Calculated properties

With r²SCAN+rVV10 on r²SCAN geometries, we obtain for the recoil ejection of Br from the surface of initially bare amorphous HfO2, then modified (added HBr: 7.5 per nm²) (kick along the outward normal to the Br atom, which has no covalent bonds to the surface and lies 2.23 Å below the highest atom, 1.19 nm² cell at 0 K) (remark: not checked against measurements; it's an ion on the surface but leaves neutral, so this includes moving an electron; a learned potential made the glass) an E$_{removal}$ (neutral Br to infinite separation, unrelaxed) of 5.19 eV.